r2SCAN+D4 predicts that Nb4I9Cl3 in P1 has a magnetization M of 0.00 μ_B/atom. r²SCAN predicts that strontium hexafluoroplumbate(IV) in P42/mcm has a magnetization M of 0.00 μ_B/atom. PBE gives InScBa2S5 in Cmc21 a magnetization M of 0.00 μ_B/atom. r²SCAN gives K3AuO in Pm-3m a magnetization M of 0.00 μ_B/atom. r2SCAN+rVV10 predicts that CaFrI3 in Pnma has a magnetization M of 0.00 μ_B/atom. r2SCAN+rVV10 predicts that Zr(HPO3)2 in P-3m1 has a magnetization M of 0.00 μ_B/atom. PBE gives Cu4FeS5 in Cmc21 a magnetization M of 0.00 μ_B/atom. r²SCAN gives silicon monoarsenide in P-3m1 a magnetization M of 0.00 μ_B/atom.